DFT results

Formula; Symmetry; System; Method; Remark; Tr(Δρ_0)/(3c) (c → 0) [μΩ cm per at.%]
Si3 W5; #140; vacancy-N pair (V(W)–N(i)), vacancy on the 16k W site, in a hole beside the vacant site; RPBE + defect scattering theory; "not checked against measurements; spin-orbit coupling would change it"; 61.2